Calculated properties

| crystal | space group | case | functional | mean distance to the closest neighbouring atom [angstrom] | slab thickness d between the centres of the outermost atoms [angstrom] | shortest interatomic distance d_min [angstrom] |
|---|---|---|---|---|---|---|
| In4AlP5 | R3m | (11-20) surface, 8.2 Å film | PBEsol | 2.468 | 6.790 | 2.327 |